{"compound": "Hf3ZrN2", "space_group": "C2/m", "system": "dilute Pt solute", "method": "r²SCAN", "enthalpy of solution of Pt [eV]": 0.33, "solution enthalpy ΔH_sol of Pt at the solid solubility limit [eV]": 2.96, "misfit volume of Pt [Å^3]": 19.6}